Simulation summary

Within DFT (PBEsol), TiTaVSi6 (P2) is found to have a DOS within ~0.2 eV of E_F of 0.297 states/eV per atom. Within optB88-vdW, VMoGeSi3 (Amm2, #38) (at 3 gigapascals) is found to have a DOS within ~0.2 eV of E_F of 0.364 states/eV per atom. Within DFT (PBE), GaAlPSb (R3m) (remark: doubtful) is found to have a DOS within ~0.2 eV of E_F of 0.040 states/eV per atom. Within revTPSS, zinc germanium nitride (P-6m2, #187) (in the unit cell of ZnSiN2) is found to have a DOS within ~0.2 eV of E_F of 0.274 states/eV per atom and a Fermi velocity averaged over the Fermi surface of 4.387 10⁵ m/s. Within TPSS, WMo3N4 (P-3m1, #164) is found to have a DOS within ~0.2 eV of E_F of 0.362 states/eV per atom. Ag2ZnPbS4 (I-42m, #121) was studied in PW91 (remark: doubtful), where its DOS within ~0.2 eV of E_F equals 0.158 states/eV per atom. Within DFT (PBE), WMoN2 (Pmma) (-1.2% biaxial strain in the (010) plane) is found to have a DOS within ~0.2 eV of E_F of 0.412 states/eV per atom, a strain energy E_s of 7.121 meV/atom and an average in-plane normal stress (+ tensile, − compressive) of -9.281 GPa. Within DFT (r2SCAN), Ga3N2As (P3m1, #156) is found to have a DOS within ~0.2 eV of E_F of 0.086 states/eV per atom. NbWO4 (P-6m2, #187) was studied in DFT (r2SCAN), where its DOS within ~0.2 eV of E_F equals 0.416 states/eV per atom. LuYTi2O6 (P4/mmm) (on the lattice of LuYAl2O6) was studied in DFT (PBEsol), where its DOS within ~0.2 eV of E_F equals 0.308 states/eV per atom. Within DFT (LDA), rock-salt silicon carbide (Fm-3m, #225) is found to have a DOS within ~0.2 eV of E_F of 0.141 states/eV per atom and an energy difference ΔE with respect to the Pmma phase of 224.8 meV/atom. Within DFT (r2SCAN), Ni5Ge2Si3 (P4/mmm, #123) is found to have a DOS within ~0.2 eV of E_F of 0.340 states/eV per atom. Mo3CrCN3 (Pm) was studied in DFT (PBE), where its DOS within ~0.2 eV of E_F equals 0.560 states/eV per atom. Ce2Al2GeSi (Imm2, #44) (+2% strain along [001], no Poisson relaxation) was studied in DFT (PBE) (remark: doubtful), where its DOS within ~0.2 eV of E_F equals 2.303 states/eV per atom. Within revTPSS, Hf3NbN4 (R-3m, #166) is found to have a DOS within ~0.2 eV of E_F of 0.339 states/eV per atom. Within DFT (PBE), AlSb (P63/mmc) (at 0.5 GPa) is found to have a DOS within ~0.2 eV of E_F of 0.381 states/eV per atom, a Fermi velocity averaged over the Fermi surface of 8.310 10⁵ m/s and a ΔH relative to the wurtzite (B4) phase of 171.8 meV/atom. CuAuZn2Ge2 (R3m, #160) was studied in optB88-vdW, where its DOS within ~0.2 eV of E_F equals 0.305 states/eV per atom. Within AM05, HfTa2Nb2C5 (R3m, #160) is found to have a DOS within ~0.2 eV of E_F of 0.287 states/eV per atom. WGeSi (Cmmm, #65) (-1.2% biaxial strain parallel to (001)) was studied in DFT (PBE), where its DOS within ~0.2 eV of E_F equals 0.171 states/eV per atom, its strain energy E_s equals 6.792 meV/atom and its average in-plane normal stress (+ tensile, − compressive) equals -6.321 GPa. TiMoN (I-4m2, #119) was studied in DFT (PBEsol), where its DOS within ~0.2 eV of E_F equals 0.568 states/eV per atom. HfW2Si6 (C222, #21) was studied in optB86b-vdW (remark: doubtful: the average over energy may be far from the value at the Fermi level itself, and can even change the other way), where its DOS within ~0.2 eV of E_F equals 0.249 states/eV per atom. Within DFT (PBE), PtAuSn6Bi2 (C2, #5) is found to have a DOS within ~0.2 eV of E_F of 0.416 states/eV per atom. Within DFT (r2SCAN), copper thiophosphate (Pm, #6) (+1.6% (001) biaxial strain, out-of-plane dimension fixed) is found to have a DOS within ~0.2 eV of E_F of 0.411 states/eV per atom, a strain energy E_s of 5.012 meV/atom and an average in-plane normal stress (+ tensile, − compressive) of 2.977 GPa. FeNiB2 (Amm2, #38) (-1% strain applied along the [010] axis) was studied in DFT (PBEsol), where its DOS within ~0.2 eV of E_F equals 0.460 states/eV per atom, its Fermi velocity averaged over the Fermi surface equals 2.892 10⁵ m/s, its spin polarisation in the vicinity of the Fermi level equals 5.60 %, its highest spin moment of any atom equals 0.806 μB, its strain energy E_s equals 0.609 meV/atom and its uniaxial stress (tension positive) equals -2.333 GPa. Within DFT (PBE), In2GaNAs2 (P3m1, #156) (at 4.5 gigapascals) is found to have a DOS within ~0.2 eV of E_F of 0.183 states/eV per atom. As measured, FePd (CuAu type, P4/mmm) has an ordered moment of 2.9 μB (for Fe, ordered state). Within DFT (PBEsol), FePd (Pm-3m) (remark: not the ground state) is found to have a DOS within ~0.2 eV of E_F of 1.466 states/eV per atom, a Fermi velocity averaged over the Fermi surface of 2.792 10⁵ m/s, a spin polarisation in the vicinity of the Fermi level of -83.16 % and a highest spin moment of any atom of 3.000 μB. Within SCAN, RuIr (R-3m) is found to have a DOS within ~0.2 eV of E_F of 0.807 states/eV per atom and a Fermi velocity averaged over the Fermi surface of 7.080 10⁵ m/s. CaPd5 (P6/mmm, #191) (-1.6% biaxial strain parallel to (0001)) was studied in DFT (PBEsol), where its DOS within ~0.2 eV of E_F equals 0.841 states/eV per atom, its strain energy E_s equals 6.741 meV/atom and its average in-plane normal stress (+ tensile, − compressive) equals -4.047 GPa. Within DFT (LDA), WNbVSi6 (P2, #3) is found to have a DOS within ~0.2 eV of E_F of 0.380 states/eV per atom. Within DFT (PBEsol), MnFe2Ni3 (Pmmm, #47) (+1.5% (100) biaxial strain, out-of-plane dimension fixed) is found to have a DOS within ~0.2 eV of E_F of 1.055 states/eV per atom, a spin polarisation in the vicinity of the Fermi level of 23.91 %, a highest spin moment of any atom of 2.473 μB, a strain energy E_s of 6.277 meV/atom and an average in-plane normal stress (+ tensile, − compressive) of 5.939 GPa. Within DFT (PBE), ZrTiTa2Si2 (Amm2, #38) (at 12 gigapascals) is found to have a DOS within ~0.2 eV of E_F of 0.801 states/eV per atom. Within r2SCAN+rVV10, MoReP2Cl2 (Cm) (-4.5% biaxial strain in the (100) plane) is found to have a DOS within ~0.2 eV of E_F of 0.466 states/eV per atom.